Relaxed structures from a DFT study of an adlayer of CO on Ir(100)

They can include metastable forms and reference structures, such as a clean host or a free molecule. Learned potentials proposed many of the starting structures, and made any amorphous part.

A slab (C14Ir80O14), relaxed in rev-vdW-DF2 with the first 48 atoms held:
108
Lattice="10.9144 0 0 0 10.9144 0 0 0 25" pbc="T T F"
Ir 0 0 6
Ir 2.729 0 6
Ir 5.457 0 6
Ir 8.186 0 6
Ir 0 2.729 6
Ir 2.729 2.729 6
Ir 5.457 2.729 6
Ir 8.186 2.729 6
Ir 0 5.457 6
Ir 2.729 5.457 6
Ir 5.457 5.457 6
Ir 8.186 5.457 6
Ir 0 8.186 6
Ir 2.729 8.186 6
Ir 5.457 8.186 6
Ir 8.186 8.186 6
Ir 1.364 1.364 7.929
Ir 4.093 1.364 7.929
Ir 6.822 1.364 7.929
Ir 9.55 1.364 7.929
Ir 1.364 4.093 7.929
Ir 4.093 4.093 7.929
Ir 6.822 4.093 7.929
Ir 9.55 4.093 7.929
Ir 1.364 6.822 7.929
Ir 4.093 6.822 7.929
Ir 6.822 6.822 7.929
Ir 9.55 6.822 7.929
Ir 1.364 9.55 7.929
Ir 4.093 9.55 7.929
Ir 6.822 9.55 7.929
Ir 9.55 9.55 7.929
Ir 0 0 9.859
Ir 2.729 0 9.859
Ir 5.457 0 9.859
Ir 8.186 0 9.859
Ir 0 2.729 9.859
Ir 2.729 2.729 9.859
Ir 5.457 2.729 9.859
Ir 8.186 2.729 9.859
Ir 0 5.457 9.859
Ir 2.729 5.457 9.859
Ir 5.457 5.457 9.859
Ir 8.186 5.457 9.859
Ir 0 8.186 9.859
Ir 2.729 8.186 9.859
Ir 5.457 8.186 9.859
Ir 8.186 8.186 9.859
Ir 1.362 1.362 11.812
Ir 4.088 1.364 11.797
Ir 6.826 1.364 11.796
Ir 9.552 1.362 11.812
Ir 1.364 4.088 11.797
Ir 4.094 4.095 11.811
Ir 6.819 4.095 11.81
Ir 9.55 4.088 11.797
Ir 1.364 6.827 11.797
Ir 4.094 6.82 11.811
Ir 6.819 6.82 11.81
Ir 9.55 6.827 11.797
Ir 1.362 9.553 11.811
Ir 4.088 9.551 11.797
Ir 6.826 9.551 11.796
Ir 9.552 9.553 11.812
Ir 2.713 0 13.732
Ir 8.201 0 13.732
Ir 0 2.713 13.733
Ir 2.738 2.738 13.745
Ir 5.457 2.697 13.654
Ir 8.176 2.738 13.745
Ir 2.697 5.457 13.654
Ir 5.457 5.457 13.741
Ir 8.217 5.457 13.654
Ir 0 8.202 13.732
Ir 2.738 8.177 13.745
Ir 5.457 8.217 13.654
Ir 8.176 8.177 13.745
Ir 0 0 13.773
Ir 5.457 0 13.825
Ir 0 5.458 13.823
C 5.457 1.432 15.268
C 1.431 5.458 15.267
C 9.484 5.459 15.267
C 5.458 9.483 15.268
C 0 0.002 15.629
C 2.845 0.001 15.593
C 8.07 0.003 15.593
C 10.912 2.845 15.593
C 3.002 3.003 15.574
C 7.909 3.007 15.572
C 5.456 5.46 15.608
C 3.002 7.914 15.574
C 7.912 7.913 15.573
C -0.001 8.072 15.593
O 5.457 1.514 16.439
O 1.512 5.459 16.439
O 9.404 5.46 16.439
O 5.459 9.402 16.44
O 2.906 0.001 16.744
O 8.009 0.005 16.745
O 10.91 2.907 16.745
O 3.136 3.137 16.711
O 7.772 3.145 16.709
O 3.135 7.781 16.711
O 7.777 7.778 16.71
O 10.913 8.012 16.745
O 0 0.003 16.783
O 5.456 5.463 16.762

A slab (C14Ir80O14), relaxed in rev-vdW-DF2 with the first 48 atoms held:
108
Lattice="10.9144 0 0 0 10.9144 0 0 0 25" pbc="T T F"
Ir 0 0 6
Ir 2.729 0 6
Ir 5.457 0 6
Ir 8.186 0 6
Ir 0 2.729 6
Ir 2.729 2.729 6
Ir 5.457 2.729 6
Ir 8.186 2.729 6
Ir 0 5.457 6
Ir 2.729 5.457 6
Ir 5.457 5.457 6
Ir 8.186 5.457 6
Ir 0 8.186 6
Ir 2.729 8.186 6
Ir 5.457 8.186 6
Ir 8.186 8.186 6
Ir 1.364 1.364 7.929
Ir 4.093 1.364 7.929
Ir 6.822 1.364 7.929
Ir 9.55 1.364 7.929
Ir 1.364 4.093 7.929
Ir 4.093 4.093 7.929
Ir 6.822 4.093 7.929
Ir 9.55 4.093 7.929
Ir 1.364 6.822 7.929
Ir 4.093 6.822 7.929
Ir 6.822 6.822 7.929
Ir 9.55 6.822 7.929
Ir 1.364 9.55 7.929
Ir 4.093 9.55 7.929
Ir 6.822 9.55 7.929
Ir 9.55 9.55 7.929
Ir 0 0 9.859
Ir 2.729 0 9.859
Ir 5.457 0 9.859
Ir 8.186 0 9.859
Ir 0 2.729 9.859
Ir 2.729 2.729 9.859
Ir 5.457 2.729 9.859
Ir 8.186 2.729 9.859
Ir 0 5.457 9.859
Ir 2.729 5.457 9.859
Ir 5.457 5.457 9.859
Ir 8.186 5.457 9.859
Ir 0 8.186 9.859
Ir 2.729 8.186 9.859
Ir 5.457 8.186 9.859
Ir 8.186 8.186 9.859
Ir 1.366 1.362 11.81
Ir 4.091 1.363 11.811
Ir 6.822 1.37 11.797
Ir 9.55 1.369 11.797
Ir 1.36 4.094 11.797
Ir 4.099 4.094 11.797
Ir 6.825 4.096 11.812
Ir 9.548 4.095 11.812
Ir 1.359 6.821 11.797
Ir 4.098 6.821 11.797
Ir 6.824 6.819 11.812
Ir 9.547 6.819 11.812
Ir 6.822 9.546 11.797
Ir 9.549 9.545 11.797
Ir 1.366 9.552 11.811
Ir 4.091 9.552 11.81
Ir 2.729 0 13.741
Ir 5.489 0.001 13.654
Ir 0.01 2.718 13.745
Ir 5.449 2.72 13.745
Ir 8.187 2.744 13.732
Ir 2.73 2.76 13.654
Ir 5.473 5.458 13.732
Ir 10.899 5.457 13.732
Ir 0.009 8.194 13.745
Ir 2.728 8.154 13.654
Ir 5.447 8.196 13.745
Ir 8.185 8.17 13.732
Ir 10.883 10.913 13.654
Ir 8.186 0 13.825
Ir 2.729 5.457 13.825
Ir 8.186 5.457 13.773
C 6.755 0.005 15.268
C 2.735 4.026 15.268
C 2.724 6.889 15.268
C 9.617 10.91 15.268
C 2.729 0 15.608
C 0.288 2.441 15.569
C 5.196 2.466 15.576
C 8.201 2.613 15.593
C 0.117 5.443 15.593
C 5.343 5.472 15.593
C 8.187 5.458 15.629
C 8.172 8.302 15.593
C 0.263 8.449 15.576
C 5.171 8.473 15.569
O 6.673 0.008 16.44
O 2.738 3.944 16.44
O 2.722 6.97 16.44
O 9.699 10.907 16.439
O 0.43 2.3 16.704
O 5.067 2.338 16.714
O 8.208 2.552 16.745
O 0.179 5.436 16.745
O 5.282 5.479 16.745
O 8.165 8.363 16.745
O 0.393 8.578 16.714
O 5.029 8.615 16.704
O 2.73 0.001 16.762
O 8.188 5.458 16.783

A slab (C14Ir80O14), relaxed in rev-vdW-DF2 with the first 48 atoms held:
108
Lattice="10.9144 0 0 0 10.9144 0 0 0 25" pbc="T T F"
Ir 0 0 6
Ir 2.729 0 6
Ir 5.457 0 6
Ir 8.186 0 6
Ir 0 2.729 6
Ir 2.729 2.729 6
Ir 5.457 2.729 6
Ir 8.186 2.729 6
Ir 0 5.457 6
Ir 2.729 5.457 6
Ir 5.457 5.457 6
Ir 8.186 5.457 6
Ir 0 8.186 6
Ir 2.729 8.186 6
Ir 5.457 8.186 6
Ir 8.186 8.186 6
Ir 1.364 1.364 7.929
Ir 4.093 1.364 7.929
Ir 6.822 1.364 7.929
Ir 9.55 1.364 7.929
Ir 1.364 4.093 7.929
Ir 4.093 4.093 7.929
Ir 6.822 4.093 7.929
Ir 9.55 4.093 7.929
Ir 1.364 6.822 7.929
Ir 4.093 6.822 7.929
Ir 6.822 6.822 7.929
Ir 9.55 6.822 7.929
Ir 1.364 9.55 7.929
Ir 4.093 9.55 7.929
Ir 6.822 9.55 7.929
Ir 9.55 9.55 7.929
Ir 0 0 9.859
Ir 2.729 0 9.859
Ir 5.457 0 9.859
Ir 8.186 0 9.859
Ir 0 2.729 9.859
Ir 2.729 2.729 9.859
Ir 5.457 2.729 9.859
Ir 8.186 2.729 9.859
Ir 0 5.457 9.859
Ir 2.729 5.457 9.859
Ir 5.457 5.457 9.859
Ir 8.186 5.457 9.859
Ir 0 8.186 9.859
Ir 2.729 8.186 9.859
Ir 5.457 8.186 9.859
Ir 8.186 8.186 9.859
Ir 1.359 1.365 11.797
Ir 4.098 1.365 11.797
Ir 6.824 1.366 11.812
Ir 9.547 1.366 11.812
Ir 1.359 4.092 11.797
Ir 4.098 4.092 11.797
Ir 6.824 4.09 11.812
Ir 9.547 4.09 11.812
Ir 1.366 6.823 11.81
Ir 4.091 6.823 11.81
Ir 6.822 6.816 11.796
Ir 9.549 6.816 11.797
Ir 1.366 9.548 11.81
Ir 4.091 9.548 11.81
Ir 6.822 9.555 11.797
Ir 9.549 9.555 11.797
Ir 2.728 0.031 13.653
Ir 8.185 0.015 13.733
Ir 5.473 2.728 13.733
Ir 10.898 2.728 13.733
Ir 2.729 5.425 13.653
Ir 8.186 5.44 13.733
Ir 0.009 5.466 13.745
Ir 5.448 5.465 13.745
Ir 2.728 8.185 13.741
Ir 5.488 8.184 13.653
Ir 10.883 8.185 13.653
Ir 0.009 10.905 13.745
Ir 5.447 10.904 13.745
Ir 2.728 2.728 13.825
Ir 8.186 2.727 13.773
Ir 8.185 8.184 13.825
C 2.725 1.296 15.267
C 2.73 4.16 15.267
C 6.752 8.174 15.267
C 9.617 8.18 15.267
C 0.118 2.73 15.593
C 5.342 2.717 15.593
C 8.188 2.713 15.629
C 8.187 5.56 15.594
C 0.274 5.728 15.573
C 5.185 5.721 15.574
C 2.721 8.179 15.608
C 0.266 10.641 15.574
C 5.172 10.626 15.569
C 8.174 10.784 15.592
O 2.723 1.214 16.439
O 2.731 4.242 16.439
O 6.67 8.168 16.439
O 9.699 8.177 16.439
O 0.18 2.732 16.745
O 5.281 2.71 16.745
O 8.188 5.615 16.746
O 0.408 5.861 16.71
O 5.052 5.851 16.712
O 0.397 10.508 16.712
O 5.032 10.485 16.705
O 8.167 10.715 16.744
O 8.189 2.704 16.783
O 2.716 8.175 16.762

A slab (C16Ir80O16), relaxed in rev-vdW-DF2 with the first 48 atoms held:
112
Lattice="10.9144 0 0 0 10.9144 0 0 0 25" pbc="T T F"
Ir 0 0 6
Ir 2.729 0 6
Ir 5.457 0 6
Ir 8.186 0 6
Ir 0 2.729 6
Ir 2.729 2.729 6
Ir 5.457 2.729 6
Ir 8.186 2.729 6
Ir 0 5.457 6
Ir 2.729 5.457 6
Ir 5.457 5.457 6
Ir 8.186 5.457 6
Ir 0 8.186 6
Ir 2.729 8.186 6
Ir 5.457 8.186 6
Ir 8.186 8.186 6
Ir 1.364 1.364 7.929
Ir 4.093 1.364 7.929
Ir 6.822 1.364 7.929
Ir 9.55 1.364 7.929
Ir 1.364 4.093 7.929
Ir 4.093 4.093 7.929
Ir 6.822 4.093 7.929
Ir 9.55 4.093 7.929
Ir 1.364 6.822 7.929
Ir 4.093 6.822 7.929
Ir 6.822 6.822 7.929
Ir 9.55 6.822 7.929
Ir 1.364 9.55 7.929
Ir 4.093 9.55 7.929
Ir 6.822 9.55 7.929
Ir 9.55 9.55 7.929
Ir 0 0 9.859
Ir 2.729 0 9.859
Ir 5.457 0 9.859
Ir 8.186 0 9.859
Ir 0 2.729 9.859
Ir 2.729 2.729 9.859
Ir 5.457 2.729 9.859
Ir 8.186 2.729 9.859
Ir 0 5.457 9.859
Ir 2.729 5.457 9.859
Ir 5.457 5.457 9.859
Ir 8.186 5.457 9.859
Ir 0 8.186 9.859
Ir 2.729 8.186 9.859
Ir 5.457 8.186 9.859
Ir 8.186 8.186 9.859
Ir 1.364 1.362 11.794
Ir 4.093 1.362 11.794
Ir 6.822 1.362 11.794
Ir 9.55 1.362 11.794
Ir 1.364 4.091 11.794
Ir 4.093 4.091 11.794
Ir 6.822 4.091 11.794
Ir 9.55 4.091 11.794
Ir 1.364 6.819 11.794
Ir 4.093 6.819 11.794
Ir 6.822 6.819 11.794
Ir 9.55 6.819 11.794
Ir 1.364 9.548 11.794
Ir 4.093 9.548 11.794
Ir 6.822 9.548 11.794
Ir 9.55 9.548 11.794
Ir 0 2.725 13.721
Ir 2.729 2.725 13.721
Ir 5.457 2.725 13.721
Ir 8.186 2.725 13.721
Ir 0 8.182 13.721
Ir 2.729 8.182 13.721
Ir 5.457 8.182 13.721
Ir 8.186 8.182 13.721
Ir 0 5.452 13.78
Ir 2.729 5.452 13.781
Ir 5.457 5.452 13.781
Ir 8.186 5.452 13.781
Ir 0 10.91 13.781
Ir 2.729 10.91 13.78
Ir 5.457 10.909 13.781
Ir 8.186 10.909 13.781
C 1.364 5.435 15.297
C 4.093 5.435 15.297
C 6.822 5.435 15.297
C 9.55 5.435 15.297
C 1.364 10.893 15.297
C 4.093 10.892 15.297
C 6.822 10.893 15.297
C 9.55 10.892 15.297
C 0 2.704 15.588
C 2.729 2.704 15.588
C 5.457 2.704 15.588
C 8.186 2.703 15.588
C 0 8.161 15.588
C 2.729 8.161 15.588
C 5.457 8.161 15.588
C 8.186 8.161 15.588
O 1.364 5.422 16.469
O 4.093 5.422 16.469
O 6.822 5.421 16.469
O 9.55 5.422 16.469
O 1.364 10.879 16.469
O 4.093 10.879 16.469
O 6.822 10.879 16.469
O 9.55 10.879 16.469
O 0 2.691 16.738
O 2.729 2.692 16.738
O 5.457 2.691 16.738
O 8.186 2.691 16.738
O 0 8.149 16.738
O 2.729 8.148 16.738
O 5.457 8.148 16.738
O 8.186 8.149 16.738

A slab (C16Ir80O16), relaxed in rev-vdW-DF2 with the first 48 atoms held:
112
Lattice="10.9144 0 0 0 10.9144 0 0 0 25" pbc="T T F"
Ir 0 0 6
Ir 2.729 0 6
Ir 5.457 0 6
Ir 8.186 0 6
Ir 0 2.729 6
Ir 2.729 2.729 6
Ir 5.457 2.729 6
Ir 8.186 2.729 6
Ir 0 5.457 6
Ir 2.729 5.457 6
Ir 5.457 5.457 6
Ir 8.186 5.457 6
Ir 0 8.186 6
Ir 2.729 8.186 6
Ir 5.457 8.186 6
Ir 8.186 8.186 6
Ir 1.364 1.364 7.929
Ir 4.093 1.364 7.929
Ir 6.822 1.364 7.929
Ir 9.55 1.364 7.929
Ir 1.364 4.093 7.929
Ir 4.093 4.093 7.929
Ir 6.822 4.093 7.929
Ir 9.55 4.093 7.929
Ir 1.364 6.822 7.929
Ir 4.093 6.822 7.929
Ir 6.822 6.822 7.929
Ir 9.55 6.822 7.929
Ir 1.364 9.55 7.929
Ir 4.093 9.55 7.929
Ir 6.822 9.55 7.929
Ir 9.55 9.55 7.929
Ir 0 0 9.859
Ir 2.729 0 9.859
Ir 5.457 0 9.859
Ir 8.186 0 9.859
Ir 0 2.729 9.859
Ir 2.729 2.729 9.859
Ir 5.457 2.729 9.859
Ir 8.186 2.729 9.859
Ir 0 5.457 9.859
Ir 2.729 5.457 9.859
Ir 5.457 5.457 9.859
Ir 8.186 5.457 9.859
Ir 0 8.186 9.859
Ir 2.729 8.186 9.859
Ir 5.457 8.186 9.859
Ir 8.186 8.186 9.859
Ir 1.365 1.364 11.794
Ir 4.093 1.364 11.794
Ir 6.822 1.364 11.794
Ir 9.55 1.364 11.794
Ir 1.365 4.092 11.794
Ir 4.093 4.092 11.794
Ir 6.822 4.092 11.794
Ir 9.55 4.092 11.794
Ir 1.364 6.822 11.794
Ir 4.092 6.822 11.793
Ir 6.821 6.822 11.793
Ir 9.55 6.822 11.793
Ir 1.364 9.549 11.794
Ir 4.092 9.549 11.794
Ir 6.821 9.549 11.794
Ir 9.55 9.549 11.794
Ir 0 -0.001 13.721
Ir 2.728 -0.001 13.721
Ir 5.457 -0.001 13.721
Ir 8.185 -0.001 13.721
Ir 0 5.457 13.721
Ir 2.728 5.457 13.721
Ir 5.457 5.456 13.72
Ir 8.185 5.456 13.721
Ir 0.001 2.728 13.78
Ir 2.73 2.728 13.78
Ir 5.459 2.728 13.781
Ir 8.187 2.728 13.781
Ir -0.001 8.185 13.78
Ir 2.728 8.185 13.78
Ir 5.457 8.185 13.78
Ir 8.185 8.185 13.78
C 1.367 2.726 15.297
C 4.095 2.726 15.297
C 6.824 2.727 15.297
C 9.553 2.726 15.297
C 1.363 8.183 15.297
C 4.092 8.183 15.297
C 6.821 8.184 15.297
C 9.55 8.184 15.297
C 2.723 5.455 15.588
C 5.451 5.456 15.587
C 8.18 5.456 15.587
C 10.909 5.456 15.588
C 2.722 10.911 15.588
C 5.451 10.911 15.588
C 8.18 10.912 15.588
C 10.908 10.912 15.588
O 1.367 2.724 16.469
O 4.095 2.725 16.47
O 6.824 2.725 16.469
O 9.553 2.725 16.469
O 1.363 8.182 16.469
O 4.092 8.181 16.469
O 6.821 8.182 16.469
O 9.549 8.183 16.469
O 2.72 5.455 16.738
O 5.449 5.456 16.738
O 8.178 5.456 16.738
O 10.906 5.455 16.738
O 2.72 10.909 16.738
O 5.448 10.909 16.738
O 8.177 10.91 16.738
O 10.906 10.91 16.738

A slab (C16Ir80O16), relaxed in rev-vdW-DF2 with the first 48 atoms held:
112
Lattice="10.9144 0 0 0 10.9144 0 0 0 25" pbc="T T F"
Ir 0 0 6
Ir 2.729 0 6
Ir 5.457 0 6
Ir 8.186 0 6
Ir 0 2.729 6
Ir 2.729 2.729 6
Ir 5.457 2.729 6
Ir 8.186 2.729 6
Ir 0 5.457 6
Ir 2.729 5.457 6
Ir 5.457 5.457 6
Ir 8.186 5.457 6
Ir 0 8.186 6
Ir 2.729 8.186 6
Ir 5.457 8.186 6
Ir 8.186 8.186 6
Ir 1.364 1.364 7.929
Ir 4.093 1.364 7.929
Ir 6.822 1.364 7.929
Ir 9.55 1.364 7.929
Ir 1.364 4.093 7.929
Ir 4.093 4.093 7.929
Ir 6.822 4.093 7.929
Ir 9.55 4.093 7.929
Ir 1.364 6.822 7.929
Ir 4.093 6.822 7.929
Ir 6.822 6.822 7.929
Ir 9.55 6.822 7.929
Ir 1.364 9.55 7.929
Ir 4.093 9.55 7.929
Ir 6.822 9.55 7.929
Ir 9.55 9.55 7.929
Ir 0 0 9.859
Ir 2.729 0 9.859
Ir 5.457 0 9.859
Ir 8.186 0 9.859
Ir 0 2.729 9.859
Ir 2.729 2.729 9.859
Ir 5.457 2.729 9.859
Ir 8.186 2.729 9.859
Ir 0 5.457 9.859
Ir 2.729 5.457 9.859
Ir 5.457 5.457 9.859
Ir 8.186 5.457 9.859
Ir 0 8.186 9.859
Ir 2.729 8.186 9.859
Ir 5.457 8.186 9.859
Ir 8.186 8.186 9.859
Ir 1.365 1.364 11.794
Ir 4.093 1.364 11.794
Ir 6.822 1.365 11.794
Ir 9.55 1.365 11.794
Ir 1.365 4.093 11.794
Ir 4.093 4.093 11.794
Ir 6.822 4.093 11.794
Ir 9.55 4.093 11.794
Ir 1.365 6.822 11.794
Ir 4.092 6.822 11.794
Ir 6.822 6.822 11.794
Ir 9.55 6.822 11.794
Ir 1.365 9.55 11.794
Ir 4.093 9.55 11.794
Ir 6.822 9.55 11.794
Ir 9.55 9.55 11.794
Ir 0 0.001 13.721
Ir 5.457 0.001 13.721
Ir 0 2.729 13.721
Ir 5.457 2.729 13.721
Ir 0 5.458 13.721
Ir 5.457 5.458 13.721
Ir 0 8.186 13.721
Ir 5.457 8.186 13.72
Ir 2.729 2.727 13.78
Ir 8.186 2.728 13.78
Ir 2.729 5.456 13.78
Ir 8.186 5.456 13.78
Ir 2.729 8.184 13.78
Ir 8.186 8.185 13.78
Ir 2.729 10.913 13.78
Ir 8.186 10.913 13.78
C 2.729 1.362 15.297
C 8.186 1.363 15.297
C 2.729 4.091 15.297
C 8.186 4.092 15.297
C 2.729 6.819 15.297
C 8.186 6.82 15.297
C 2.729 9.548 15.297
C 8.186 9.549 15.297
C -0.001 -0.001 15.588
C 5.459 -0.001 15.588
C -0.001 2.728 15.588
C 5.458 2.728 15.588
C 0 5.457 15.588
C 5.459 5.457 15.588
C -0.001 8.185 15.588
C 5.458 8.185 15.587
O 2.729 1.36 16.469
O 8.186 1.363 16.469
O 2.729 4.089 16.469
O 8.186 4.091 16.469
O 2.729 6.817 16.469
O 8.186 6.82 16.469
O 2.729 9.546 16.469
O 8.186 9.549 16.469
O 5.459 2.726 16.738
O 10.912 2.725 16.738
O 5.46 5.454 16.738
O 10.913 5.454 16.738
O 5.46 8.183 16.738
O 10.912 8.182 16.738
O 5.46 10.912 16.738
O 10.913 10.911 16.738

A slab (C16Ir80O16), relaxed in rev-vdW-DF2 with the first 48 atoms held:
112
Lattice="10.9144 0 0 0 10.9144 0 0 0 25" pbc="T T F"
Ir 0 0 6
Ir 2.729 0 6
Ir 5.457 0 6
Ir 8.186 0 6
Ir 0 2.729 6
Ir 2.729 2.729 6
Ir 5.457 2.729 6
Ir 8.186 2.729 6
Ir 0 5.457 6
Ir 2.729 5.457 6
Ir 5.457 5.457 6
Ir 8.186 5.457 6
Ir 0 8.186 6
Ir 2.729 8.186 6
Ir 5.457 8.186 6
Ir 8.186 8.186 6
Ir 1.364 1.364 7.929
Ir 4.093 1.364 7.929
Ir 6.822 1.364 7.929
Ir 9.55 1.364 7.929
Ir 1.364 4.093 7.929
Ir 4.093 4.093 7.929
Ir 6.822 4.093 7.929
Ir 9.55 4.093 7.929
Ir 1.364 6.822 7.929
Ir 4.093 6.822 7.929
Ir 6.822 6.822 7.929
Ir 9.55 6.822 7.929
Ir 1.364 9.55 7.929
Ir 4.093 9.55 7.929
Ir 6.822 9.55 7.929
Ir 9.55 9.55 7.929
Ir 0 0 9.859
Ir 2.729 0 9.859
Ir 5.457 0 9.859
Ir 8.186 0 9.859
Ir 0 2.729 9.859
Ir 2.729 2.729 9.859
Ir 5.457 2.729 9.859
Ir 8.186 2.729 9.859
Ir 0 5.457 9.859
Ir 2.729 5.457 9.859
Ir 5.457 5.457 9.859
Ir 8.186 5.457 9.859
Ir 0 8.186 9.859
Ir 2.729 8.186 9.859
Ir 5.457 8.186 9.859
Ir 8.186 8.186 9.859
Ir 1.364 1.365 11.798
Ir 4.093 1.365 11.798
Ir 6.822 1.365 11.798
Ir 9.55 1.365 11.798
Ir 1.365 4.093 11.798
Ir 4.093 4.093 11.798
Ir 6.822 4.093 11.798
Ir 9.55 4.093 11.798
Ir 1.365 6.822 11.798
Ir 4.093 6.822 11.798
Ir 6.822 6.822 11.798
Ir 9.55 6.822 11.798
Ir 1.365 9.55 11.798
Ir 4.093 9.55 11.798
Ir 6.822 9.55 11.798
Ir 9.55 9.55 11.798
Ir 2.694 0 13.743
Ir 5.422 0.001 13.743
Ir 8.151 0 13.742
Ir 10.88 0.001 13.743
Ir 0.036 2.729 13.743
Ir 2.764 2.729 13.742
Ir 5.493 2.729 13.743
Ir 8.221 2.729 13.742
Ir 2.694 5.458 13.743
Ir 5.422 5.457 13.743
Ir 8.151 5.458 13.743
Ir 10.88 5.457 13.743
Ir 0.035 8.186 13.742
Ir 2.764 8.186 13.743
Ir 5.493 8.186 13.741
Ir 8.221 8.186 13.743
C 0.483 2.735 15.549
C 3.215 2.73 15.546
C 5.94 2.734 15.549
C 8.672 2.729 15.547
C 0.486 8.189 15.547
C 3.211 8.19 15.549
C 5.943 8.188 15.546
C 8.669 8.19 15.549
C 2.26 0.009 15.551
C 7.717 0.008 15.551
C 2.26 5.454 15.552
C 4.988 5.467 15.551
C 7.718 5.454 15.552
C 10.445 5.467 15.551
C 4.989 10.913 15.552
C 10.446 10.913 15.552
O 2.091 0.014 16.694
O 7.548 0.013 16.694
O 0.654 2.738 16.692
O 3.387 2.73 16.689
O 6.111 2.737 16.692
O 8.844 2.729 16.689
O 2.093 5.452 16.695
O 4.82 5.473 16.694
O 7.55 5.45 16.695
O 10.277 5.474 16.694
O 0.658 8.19 16.689
O 3.382 8.193 16.692
O 6.115 8.189 16.689
O 8.84 8.192 16.692
O 4.821 10.911 16.695
O 10.278 10.911 16.695

A slab (C18Ir80O18), relaxed in rev-vdW-DF2 with the first 48 atoms held:
116
Lattice="10.9144 0 0 0 10.9144 0 0 0 25" pbc="T T F"
Ir 0 0 6
Ir 2.729 0 6
Ir 5.457 0 6
Ir 8.186 0 6
Ir 0 2.729 6
Ir 2.729 2.729 6
Ir 5.457 2.729 6
Ir 8.186 2.729 6
Ir 0 5.457 6
Ir 2.729 5.457 6
Ir 5.457 5.457 6
Ir 8.186 5.457 6
Ir 0 8.186 6
Ir 2.729 8.186 6
Ir 5.457 8.186 6
Ir 8.186 8.186 6
Ir 1.364 1.364 7.929
Ir 4.093 1.364 7.929
Ir 6.822 1.364 7.929
Ir 9.55 1.364 7.929
Ir 1.364 4.093 7.929
Ir 4.093 4.093 7.929
Ir 6.822 4.093 7.929
Ir 9.55 4.093 7.929
Ir 1.364 6.822 7.929
Ir 4.093 6.822 7.929
Ir 6.822 6.822 7.929
Ir 9.55 6.822 7.929
Ir 1.364 9.55 7.929
Ir 4.093 9.55 7.929
Ir 6.822 9.55 7.929
Ir 9.55 9.55 7.929
Ir 0 0 9.859
Ir 2.729 0 9.859
Ir 5.457 0 9.859
Ir 8.186 0 9.859
Ir 0 2.729 9.859
Ir 2.729 2.729 9.859
Ir 5.457 2.729 9.859
Ir 8.186 2.729 9.859
Ir 0 5.457 9.859
Ir 2.729 5.457 9.859
Ir 5.457 5.457 9.859
Ir 8.186 5.457 9.859
Ir 0 8.186 9.859
Ir 2.729 8.186 9.859
Ir 5.457 8.186 9.859
Ir 8.186 8.186 9.859
Ir 1.358 1.367 11.78
Ir 4.1 1.367 11.78
Ir 6.817 1.37 11.791
Ir 9.555 1.37 11.79
Ir 1.358 4.09 11.779
Ir 4.1 4.089 11.78
Ir 6.817 4.087 11.791
Ir 9.555 4.087 11.79
Ir 1.36 6.827 11.791
Ir 4.098 6.827 11.791
Ir 6.815 6.825 11.78
Ir 9.557 6.825 11.779
Ir 1.36 9.544 11.791
Ir 4.098 9.544 11.791
Ir 6.815 9.547 11.78
Ir 9.557 9.547 11.779
Ir 2.729 0.004 13.684
Ir 8.186 2.728 13.698
Ir 2.729 5.452 13.684
Ir 8.186 5.461 13.684
Ir 2.729 8.185 13.699
Ir 8.186 10.91 13.684
Ir 0 -0.001 13.77
Ir 5.457 -0.001 13.77
Ir 2.728 2.728 13.794
Ir 0 5.457 13.77
Ir 5.457 5.457 13.771
Ir 8.186 8.185 13.794
Ir 5.479 2.728 13.936
Ir 10.893 2.728 13.934
Ir 0.022 8.185 13.934
Ir 5.436 8.185 13.935
C 5.842 1.234 15.313
C 10.53 1.235 15.312
C 5.841 4.222 15.314
C 10.532 4.221 15.313
C 0.384 6.692 15.312
C 5.072 6.691 15.313
C 0.384 9.679 15.312
C 5.074 9.679 15.313
C 1.517 2.726 15.351
C 3.942 2.727 15.351
C 6.973 8.184 15.351
C 9.398 8.185 15.351
C 2.729 0.191 15.546
C 2.728 5.263 15.546
C 8.187 5.648 15.546
C 8.186 10.72 15.545
C 8.186 2.729 15.574
C 2.729 8.186 15.574
O 6.014 1.196 16.47
O 10.358 1.197 16.469
O 1.504 2.725 16.518
O 3.954 2.727 16.518
O 6.012 4.26 16.47
O 10.361 4.259 16.47
O 0.556 6.655 16.469
O 4.9 6.654 16.469
O 6.961 8.183 16.518
O 9.411 8.184 16.518
O 0.555 9.716 16.469
O 4.903 9.716 16.469
O 2.729 0.29 16.69
O 8.186 2.729 16.721
O 2.728 5.163 16.689
O 8.187 5.748 16.69
O 2.729 8.186 16.721
O 8.186 10.62 16.689
